cerium-doped wurtzite Zn0.67Mg0.33O (4.17% of the cation sites) with 4.17% compensating cation vacancies, fully relaxed, single Zn28Mg16Ce2O48 SQS by r2SCAN (remark: not checked against measurements) → static dielectric constant perpendicular to c at fixed strain 8.08, ε_∥(0) for E ∥ c at fixed strain 10.94
thermal ALD of RuAl on Al-terminated RuAl(100) from [RuCl2(CO)3]2, then AlH(CH3)2, doses: 10 Pa for 2 s then 100 Pa for 10 s, with 5 s purges by a mean-field microkinetic model on optB88-vdW//rev-vdW-DF2 (worse than guessing on published processes) (remark: this model missed its lab check; growth from the precursor alone may be false; the model has no sink for the precursor's carbon, so any that stays limits growth; some by-products' volatility is assumed; the cycles deposit an excess of the co-reactant's metal, off the film's composition, with solid Al2O3 favoured; the co-reactant alone keeps depositing its own metal) → net Al growth per cycle at 400 °C 190 atoms/nm², net Ru growth per cycle at 400 °C 0.20 atoms/nm²
rock-salt scandium monosulfide, crystal structure from r2SCAN by HSE06 → Sharvin conductance per unit area through the (001) plane 0.808 ×10¹⁵ S/m², Sharvin conductance per unit area through the (110) plane 0.883 ×10¹⁵ S/m², Sharvin conductance per unit area through the (111) plane 0.914 ×10¹⁵ S/m²
surface reaction CH3C_ads → CH3_ads + C_ads over Co(0001) by RPBE//rev-vdW-DF2 (remark: not checked against measurements) → reaction energy E_rxn, non-interacting separate adsorbates 1.07 eV
gas-phase dissociative electron attachment e⁻ + InH2(NEt2) → InH2 + NEt2⁻ by PBE0-D3(BJ)//ωB97X-D3(BJ) (remark: not checked against measurements) → thermochemical threshold at 0 K 1.93 eV
reaction Si(CH3)(OCH(CH2N(CH3)2)(CH3))* → dmap* + SiCH3* on Cu(111), dmap: 1-dimethylamino-2-propoxide by harmonic transition-state theory on rev-vdW-DF2 (remark: this method missed its lab check on barriers) → log10(k_f/s⁻¹) at 200 °C -0.6, log10(k_f/s⁻¹) at 300 °C 1.7, log10(k_f/s⁻¹) at 400 °C 3.4, log10 k_b (s⁻¹ per site, unit coverages) at 300 °C 7.5
N substituting for O, with H added, near the a-HfO2/a-In3GaZn2O8 interface, depth in a-In3GaZn2O8 = 6.4 Å, relative to interface 1 by HISS (remark: one site in one model; includes a wider rearrangement of the stack; the passivant doesn't stay bonded at the defect; not checked against measurements) → DFT reaction energy of passivation against H2 molecules, E_F at mid-gap in amorphous In3GaZn2O8 (negative values exothermic) -2.17 eV
first transition state in the aqueous cleavage of the Si-N bond of SiF3-NHSiH3 (a cluster model of silicon nitride) by F⁻, 1 further explicit water, etchant at 1 mol/L, associative path; at this point: Si-F forms by ωB97M-V/SMD//B3LYP-D4 → Wiberg bond order between the central Si and the leaving N 0.86, net atomic charge of the silicon centre from intrinsic atomic orbitals 2.06 e, IAO charge on the leaving N -1.24 e, bond order (Wiberg) of the nascent Si–F bond 0.06
CH2CO adsorbed on the Ru (0001) facet by detailed balance with unit sticking on r²SCAN+rVV10//rev-vdW-DF2 (remark: the same calculation in rev-vdW-DF2 missed its lab check on binding energies) → lg(k_des/s⁻¹) at T = 200 °C -6.6, lg(k_des/s⁻¹) at T = 300 °C -2.4, lg(k_des/s⁻¹) at T = 400 °C 0.5
bare Si(100) p(2x2) slab with tilted dimers, one impact of a neutral 15 eV Ar atom, perpendicular incidence, nominal impact point 0.1 Å from the topmost Si, incidence axis 0.10 Å from Si in the top layer and 1.82 Å from Si 1.4 Å below that layer, T_s = 0 K, depth zero at the host's topmost atom and increasing into the bulk by r²SCAN molecular dynamics (remark: one trajectory, not a mean) → depth z of the projectile 1.3 fs into the simulation -3.79 Å, depth z of the projectile 8.9 fs into the simulation -3.14 Å, depth z of the projectile 16.7 fs into the simulation -2.49 Å, depth z of the projectile 24.9 fs into the simulation -1.85 Å, depth z of the projectile 32.5 fs into the simulation -1.35 Å, depth z of the projectile 36.9 fs into the simulation -1.16 Å
gas-phase dissociative electron attachment e⁻ + AlH3(NHMe2) → AlH2(NHMe2) + H⁻ by r²SCAN-D4//ωB97X-D3(BJ) (remark: not checked against measurements) → thermochemical threshold at 0 K 2.89 eV
amorphous In-Ga-Zn oxide (In:Ga:Zn = 2:1:1), Ga atom (bonded to 4 O and 1 H; to 5 O without the defect; 1.71 Å from the defect) at interstitial H (charge -1; as H on metal; nearest metals Ga at 1.7 Å, Ga at 1.7 Å, Ga at 2.8 Å, Ga at 3.1 Å and Zn at 3.3 Å) by r2SCAN (remark: not checked against measurements; a learned potential made the glass; usually not the lowest form at this charge; without the cell's charged background, about 0.2 eV higher per unit of positive charge; with the core hole its sign may differ) → initial-state ΔBE(Ga 1s) vs. the Ga mean in the defect-free film 0.32 eV, defect-induced initial-state shift in the Ga 1s binding energy of the same atom 0.18 eV
amorphous In-Ga-Zn-O (In:Ga:Zn = 2:2:1), 14 Zn atoms, melt-quench model no. 4, without defects by r2SCAN (remark: not checked against measurements; a learned potential made the glass) → standard deviation of per-atom Zn 1s binding-energy shifts in the initial-state approximation 0.24 eV, most negative deviation of the initial-state zinc 1s binding energy from its mean -0.39 eV, largest upward shift of the Zn 1s core-level binding energy from its site-averaged value (initial-state model) 0.36 eV
single O atom inserted into amorphous Ta4N5, one structural model, bottleneck (highest saddle) of the easiest percolating pathway, distances to Ta: 1.96, 1.96, 2.07 Å by r2SCAN (remark: a learned potential made the glass) → QTAIM charge on O -1.17 e, approximate partial atomic volume of oxygen 9.5 Å³, max. displacement u_max of the host atoms (reached by N) 0.46 Å
bixbyite indium oxide, Ti atom occupying an In lattice site, charge +1, on the In site with 6 O at 2.13 to 2.23 Å, atom: O with 1 Ti at 1.97 Å and 3 In at 2.22 to 2.32 Å, 2.0 Å from the defect by r²SCAN ΔSCF (remark: such values missed their lab check) → O 1s core-level shift relative to the perfect crystal 0.41 eV, initial-state contribution to the O 1s core-level shift relative to the perfect crystal 0.55 eV, core-hole screening component of the oxygen 1s XPS chemical shift vs. the defect-free crystal -0.14 eV
bare TiN(100), reaction HfCl4 → HfCl3* + Cl* (dissociative adsorption), 1.16 nm² cell by rev-vdW-DF2//r²SCAN+rVV10 (remark: r2SCAN+rVV10 missed its lab check on barriers; its electronic state is in doubt) → ΔE‡ (from the adsorbed state) 1.52 eV, TS energy vs. separated reactants -1.68 eV, activation energy of the reverse reaction 0.09 eV
SiCl2F adsorbed on Si-terminated PtSi(011) (axes b < a < c) by rev-vdW-DF2 → net Bader charge of the adsorbate -0.19 e, work-function difference between the surface with and without the adsorbate, one adsorbate per 1.58 nm² 0.21 eV, highest harmonic vibrational frequency of the adsorbate 849 cm-1
dissociative electron capture by gaseous SiCl2I to give SiCl2 + I⁻ by B2GP-PLYP-D3(BJ)//ωB97X-D3(BJ) (remark: not checked against measurements) → thermochemical threshold at 0 K -1.46 eV
O_Ni substitutional defect in the first atomic layer of the Ni-terminated δ-Ni2Si(100) surface, lattice parameters b < a < c, O moves off the lattice site on relaxation by RPBE on rescaled rev-vdW-DF2 geometries (remark: the same calculation in rev-vdW-DF2 missed its lab check on pure metals; the clean slab may be magnetic) → reaction energy for replacing one Ni with O, consuming H2O(g) and forming H2(g) and ferromagnetic Ni(s) 0.74 eV
amorphous In-Ga-Zn-O (In:Ga:Zn = 1:1:4), Zn atom (bonded to 3 O; to 4 O without the defect; 1.94 Å from the defect) at an O vacancy (charge 0; the missing O was bonded to 4 Zn; nearest metals Zn at 1.7 Å, Zn at 1.9 Å, Zn at 1.9 Å, Zn at 3.0 Å and In at 3.4 Å) by r2SCAN (remark: such values missed their lab check; a learned potential made the glass; the sign means little, as η is near 1) → C_Q(⁶⁷Zn) 18.7 MHz, quadrupolar asymmetry parameter η_Q 0.97
iPr-dad adsorbed on Si-terminated CoSi2(111), iPr-dad: 1,4-diisopropyl-1,4-diazabutadiene by rev-vdW-DF2 (remark: this method missed its lab check on binding energies) → Gibbs free energy change on adsorption (harmonic) at 200 °C and 10 Pa -0.88 eV, Gibbs free energy change on adsorption (harmonic) at 300 °C and 10 Pa -0.55 eV, Gibbs free energy change on adsorption (harmonic) at 400 °C and 10 Pa -0.22 eV
dissociative electron capture by gaseous CoH2F to give CoHF + H⁻ by CCSD(T)//ωB97X-D3(BJ) (remark: not checked against measurements; some of this molecule's thresholds have a large triples correction; a ground state's spin is unsure; a species has a lower, rearranged form) → thermochemical threshold at 0 K 0.21 eV
a-SiO2 with a surface OH coverage of 4.1 per nm², tetrakis(dimethylamido)hafnium adsorbed on a full inhibitor layer of HCOOH (bound by HCOOH + OH* → CHO2* + H2O; 4.1 per nm²), less one molecule per cell,, 1.45 nm² surface unit cell by transition-state theory on optB88-vdW//r²SCAN+rVV10 (remark: not checked against measurements; one patch of a glass that a learned potential made; the slab has a lower form; with estimated vibrations) → Arrhenius activation energy E_a,des for desorption of the intact molecule, T = 250 °C 1.11 eV, log10 of the rate coefficient for molecular desorption in s⁻¹ at 150 °C 9.0, log10 of the rate coefficient for molecular desorption in s⁻¹ at 250 °C 11.6
one Rh adatom on 4% biaxially tensile-strained free-standing monolayer 1H-MoS2 with two S vacancies, one on each face, as near as they can be, adsorption site, 79-atom periodic sheet by r²SCAN+rVV10 → HOMO energy referenced to vacuum at the atom-bearing face -5.74 eV, bottom empty electronic level, measured from the vacuum level on the side where the atom sits -5.14 eV
initially bare NiSi(010) surface (Pnma, shortest axis b) at an adsorbed Cl coverage of 3.5 nm⁻², reaction Cl(g) → Cl(surface), surface unit cell of 1.13 nm² by rev-vdW-DF2//r²SCAN+rVV10 (remark: not checked against measurements; the starting surface has a lower form) → mean energy of reaction for building up this coverage from zero -3.64 eV
amorphous InGaO_x (In/Ga = 2/1), O atom (bonded to 3 In and 1 Ga at 1.88 to 2.35 Å) (the lower in coupling of 2 such), melt-quench model no. 2, without defects by r²SCAN with semicore states (remark: such values missed their lab check; a learned potential made the glass) → nuclear quadrupole coupling constant C_Q of ¹⁷O -1.66 MHz
O vacancy (V_O) in an MIM stack of amorphous SiO2 with TaN(001) electrodes, 4.0 more O atoms/nm², 2.0 Å from the outermost electrode layer at interface 2, site with 1 Si + 1 Ta nearest neighbours, areal density 8.0×10¹³ cm⁻² by HSE06 (remark: one site in one model; not checked against measurements) → formation energy at the metal gate Fermi level, chemical potential from O2 molecules 5.46 eV, energy change on moving this site's O atom to the closer interface (negative if energetically favorable) 2.16 eV
amorphous InGaZnO4, O atom (bonded to 2 In, 1 Ga and 1 Zn; 3.35 Å from the defect) at an O vacancy (charge +2; the missing O was bonded to 1 In, 1 Ga and 1 Zn; nearest metals Ga at 2.3 Å, In at 2.5 Å, Zn at 2.7 Å, Ga at 2.7 Å and Ga at 3.2 Å) by HSE06 on r²SCAN geometries (remark: such values missed their lab check; a learned potential made the glass) → nuclear quadrupole coupling constant C_Q of ¹⁷O 2.24 MHz
free-standing (100) nanosheet of β-Ga2O3 (C2/m) containing 3 layers of cations, clean slab, indexed to a 12.2 × 3.0 × 5.8 Å bulk cell by r²SCAN on r²SCAN+rVV10 geometries (remark: not checked against measurements) → specific surface energy (mean of both faces) 0.9 J/m^2, energy relative to the bulk β (C2/m) phase 342.9 meV per cation, absolute value of the vacuum-level discontinuity across the film 2.07 eV
interstitial O in a stack of amorphous SiO2 between Ru(0001) electrodes with 1.1 more O per nm², 1.2 Å from the outermost electrode layer at interface 1, areal density 10.5×10¹³ cm⁻² by r2SCAN (remark: one site in one model; only its sign was checked against measurements) → shift of the metal/oxide barrier for electrons (positive toward higher effective work function) 0.03 eV
polar o-Hf0.5Zr0.5O2 co-doped on the cation sublattice with Ca (6.25%) and Nb (12.5%), cell relaxed to zero stress, single Hf13Zr13Nb4Ca2O64 SQS, all units switched together through Pbcm, oxygen penetrating the cation planes by r²SCAN+rVV10 (remark: not checked against measurements) → ferroelectric switching energy barrier 136.4 meV per formula unit, energy of the switched state relative to the initial state, with the dopant sites unchanged 3.2 meV per formula unit, P_s along c (ΔP/2) 67.4 μC/cm2
pair of neutral Cu and W atoms in vacuum, lowest-energy state found, zero impact parameter, as a function of c.m. collision energy by scalar-relativistic ωB97M-V (remark: not checked against measurements) → minimum internuclear distance at a collision energy of 300 eV 0.860 Å, minimum internuclear distance at a collision energy of 1000 eV 0.650 Å, minimum internuclear distance at a collision energy of 3000 eV 0.4758 Å